DFT results

Calculations on Mg₅VO₆ [C2/m, #12] with PBEsol yield a Debye temperature derived from elastic moduli of 860.7 K.